Cu2 Ni1 (space group No. 139) / HSE / electronic DOS in a window of about ±0.2 eV centered on the Fermi energy: 0.392 states/eV per atom / average electron speed at the Fermi level: 7.511 10⁵ m/s
Hg2GeSnBi4 (space group I-4) / HSE / electronic DOS in a window of about ±0.2 eV centered on the Fermi energy: 0.093 states/eV per atom
Ge2 Ni2 Pd1 Ti1 (space group No. 99) / SCAN / electronic DOS in a window of about ±0.2 eV centered on the Fermi energy: 1.016 states/eV per atom
Mn2 Pd1 Ti3 (space group No. 123) / r²SCAN / electronic DOS in a window of about ±0.2 eV centered on the Fermi energy: 0.324 states/eV per atom
Ta1 Ti1 Zn4 (space group No. 123), at the lattice parameters of TiVZn₄ / r²SCAN / electronic DOS in a window of about ±0.2 eV centered on the Fermi energy: 0.427 states/eV per atom / ħω_p (directional average): 5.479 eV / basal-plane Drude plasma energy ħω_p: 6.061 eV / ωp ∥ c: 4.073 eV / ⟨ρλ⟩ (orientational average): 11.04 10⁻¹⁶ Ω m² / bulk resistivity × MFP, basal plane: 8.934 10⁻¹⁶ Ω m²
germanium phosphide (space group No. 166) / LDA / electronic DOS in a window of about ±0.2 eV centered on the Fermi energy: 0.083 states/eV per atom
Ni3 Y2 Zn1 (space group No. 166) / r²SCAN / electronic DOS in a window of about ±0.2 eV centered on the Fermi energy: 0.668 states/eV per atom
Cu1 V3 (space group No. 65), under 20 GPa / GGA-PBEsol / electronic DOS in a window of about ±0.2 eV centered on the Fermi energy: 0.806 states/eV per atom / average electron speed at the Fermi level: 3.598 10⁵ m/s
Cu1 Mo1 Pt2 (space group No. 47) / WC / electronic DOS in a window of about ±0.2 eV centered on the Fermi energy: 0.754 states/eV per atom / average electron speed at the Fermi level: 4.350 10⁵ m/s
ZrSe2 (space group C2/m), on the lattice of ZrS2 / GGA-PBEsol / electronic DOS in a window of about ±0.2 eV centered on the Fermi energy: 0.144 states/eV per atom
Ba2 Co1 Si1 (space group No. 160) / GGA-PBEsol / electronic DOS in a window of about ±0.2 eV centered on the Fermi energy: 1.177 states/eV per atom / average electron speed at the Fermi level: 2.195 10⁵ m/s / GH: 6.09 GPa / E_Hill: 16.59 GPa / elastic tensor component C11: 52.36 GPa / elastic tensor component C12: 26.97 GPa
nickel trialuminide (space group No. 47) / SG4 / electronic DOS in a window of about ±0.2 eV centered on the Fermi energy: 0.416 states/eV per atom / ħω_p (directional average): 7.786 eV / ⟨ρλ⟩ (orientational average): 7.649 10⁻¹⁶ Ω m²
Al1 As1 Ga3 N3 (space group No. 156), +2.4% shear, axes [11̄00] and [112̄0] / LDA / electronic DOS in a window of about ±0.2 eV centered on the Fermi energy: 0.138 states/eV per atom / strain-induced change in total energy: 2.139 meV/atom / shear stress τ: 2.064 GPa
MgPt2Ni (space group Cmmm), +4.5% shear strain between [010] and [100] / GGA-PBEsol / electronic DOS in a window of about ±0.2 eV centered on the Fermi energy: 0.986 states/eV per atom / average electron speed at the Fermi level: 3.558 10⁵ m/s / maximum local spin moment: 0.000 μB / strain-induced change in total energy: 9.739 meV/atom / shear stress τ: 5.013 GPa / spin polarization near the Fermi level: -7.92 %
Sc3S2 (space group R-3m), +1.2% uniaxial strain along [0001] / LAK / electronic DOS in a window of about ±0.2 eV centered on the Fermi energy: 0.777 states/eV per atom
Zr2CoSi2 (space group C2/m), -1% uniaxial strain along [100] / r2SCAN+SOC / electronic DOS in a window of about ±0.2 eV centered on the Fermi energy: 0.660 states/eV per atom
Zr4C3N (space group Cmmm) / r2SCAN+SOC / electronic DOS in a window of about ±0.2 eV centered on the Fermi energy: 0.174 states/eV per atom
Nb4MoAl (space group P4/mmm) / r²SCAN / electronic DOS in a window of about ±0.2 eV centered on the Fermi energy: 0.560 states/eV per atom / ħω_p (directional average): 4.381 eV / basal-plane Drude plasma energy ħω_p: 4.880 eV / ωp ∥ c: 3.155 eV / ⟨ρλ⟩ (orientational average): 12.91 10⁻¹⁶ Ω m² / bulk resistivity × MFP, basal plane: 10.64 10⁻¹⁶ Ω m²
ZrTiPt (space group Imma) / vdW-DF2 / electronic DOS in a window of about ±0.2 eV centered on the Fermi energy: 1.081 states/eV per atom
Co6 Nb1 Ta1 (space group No. 123) / r2SCAN+rVV10 / electronic DOS in a window of about ±0.2 eV centered on the Fermi energy: 0.730 states/eV per atom
Nb4 Ni1 (space group No. 69) / vdW-DF2 / electronic DOS in a window of about ±0.2 eV centered on the Fermi energy: 1.161 states/eV per atom
Ca1 Ga1 N1 (space group No. 123) / GGA-PBEsol / electronic DOS in a window of about ±0.2 eV centered on the Fermi energy: 0.302 states/eV per atom / average electron speed at the Fermi level: 6.836 10⁵ m/s / ħω_p (directional average): 5.004 eV / basal-plane Drude plasma energy ħω_p: 4.529 eV / ωp ∥ c: 5.840 eV / ⟨ρλ⟩ (orientational average): 14.83 10⁻¹⁶ Ω m²
A15 V₃Ge (space group No. 223), -1.5% axial strain along [001] at fixed cross-section / GGA-PBEsol / electronic DOS in a window of about ±0.2 eV centered on the Fermi energy: 1.493 states/eV per atom / strain-induced change in total energy: 1.532 meV/atom / σ (uniaxial, tension positive): -3.829 GPa
A15 Ta₃Au, +1% axial strain along [001] at fixed cross-section / LDA / electronic DOS in a window of about ±0.2 eV centered on the Fermi energy: 1.431 states/eV per atom
Nb1 Rh4 Sc1 (space group No. 216) / HSE / electronic DOS in a window of about ±0.2 eV centered on the Fermi energy: 0.877 states/eV per atom / GH: 94.94 GPa / E_Hill: 249.9 GPa / elastic tensor component C11: 323.7 GPa / elastic tensor component C12: 177.9 GPa / elastic tensor component C44: 113.3 GPa
C2 Ge2 Sn1 Ti3 (space group No. 25) / HSE / electronic DOS in a window of about ±0.2 eV centered on the Fermi energy: 0.427 states/eV per atom
Cu3 Pt1 (space group No. 221), under 3 GPa / r²SCAN / electronic DOS in a window of about ±0.2 eV centered on the Fermi energy: 0.449 states/eV per atom
Ga1 Mg1 Ru1 (space group No. 47), +0.8% isotropic strain within the (100) plane / HISS / electronic DOS in a window of about ±0.2 eV centered on the Fermi energy: 0.298 states/eV per atom / average electron speed at the Fermi level: 7.718 10⁵ m/s / strain-induced change in total energy: 1.405 meV/atom / avg. in-plane stress (+ = tension): 1.512 GPa
Ba1 F1 Ge1 (space group No. 166) / vdW-DF-cx / electronic DOS in a window of about ±0.2 eV centered on the Fermi energy: 0.112 states/eV per atom
PdIn2 (space group R-3m), on the lattice of AgIn2 / HSE / electronic DOS in a window of about ±0.2 eV centered on the Fermi energy: 0.348 states/eV per atom / average electron speed at the Fermi level: 10.24 10⁵ m/s
Cu1 Pd2 Zn1 (space group No. 225) / r2SCAN+SOC / electronic DOS in a window of about ±0.2 eV centered on the Fermi energy: 0.164 states/eV per atom / average electron speed at the Fermi level: 10.08 10⁵ m/s
Co1 La1 Si1 (space group No. 129), at the lattice parameters of YCoSi / SOGGA / electronic DOS in a window of about ±0.2 eV centered on the Fermi energy: 0.637 states/eV per atom